First-principles data

## am-InGaZnO4, In atom (bonded to 5 O; 3.93 Å from the defect) at an O vacancy holding one H (charge -1; as H on metal; the missing O was bonded to 1 In and 2 Ga; nearest metals Ga at 1.5 Å, Zn at 1.6 Å, Zn at 2.3 Å, Ga at 2.5 Å and Ga at 3.0 Å)
r2SCAN results
remark: not checked against measurements; a learned potential made the glass; metals trap two of the electrons, and in HSE06 such forms are almost never as stable as charge +1; without the cell's charged background, about 0.2 eV higher per unit of positive charge; with the core hole its sign may differ
initial-state In 1s binding-energy shift (relative to its element's mean in the defect-free film): 0.08 eV
initial-state In 1s binding-energy shift (relative to the same atom without the defect): -0.17 eV